DFT results

formula & symmetry & case & theory & remark & highest-frequency Γ mode without LO–TO splitting [cm⁻¹] \\
\hline
BaCaLa2Cu & P4/mmm & - & DFT-PBEsol & without LO-TO splitting & 207 \\
ZrTaSnS6 & P3m1 & on the lattice of ZrTaSnSe6 & r2SCAN+D3(BJ) & without LO-TO splitting & 348 \\